Simulation summary

crystal & case & theory & remark & migration barrier for a neighbouring Ti atom jumping into the vacancy [eV] \\
\hline
V_Ti in a-Ti₄₇N₃₃O₂₀ & mean over sites & RPBE on r2SCAN geometries & not checked against measurements; a learned potential made the glass; sites were chosen for an easy hop of the host's atom & 0.95 \\